DFT results

perovskite caesium calcium chloride by DFT-PBE => calculated band gap 5.34 eV
Lu4B2O9 (P2_1/c) by PBE0 => magnetic moment 0.00 μB per atom
NaAlS2 (R-3m) by HSE06, on the structure from r²SCAN+rVV10 => electronic permittivity in HSE06 4.77
Na3YBr6 (R3) by DFT-PBE => magnetic moment 0.00 μB per atom